Calculated properties

When a (10-10)-oriented surface of Pr4Th6H6Se15 in P63/m is calculated with DD-RSH-CAM, as a correction to r2SCAN (remark: 4f levels left out), the ionisation energy by DD-RSH-CAM is 6.54 eV and the electron affinity by DD-RSH-CAM is 4.81 eV.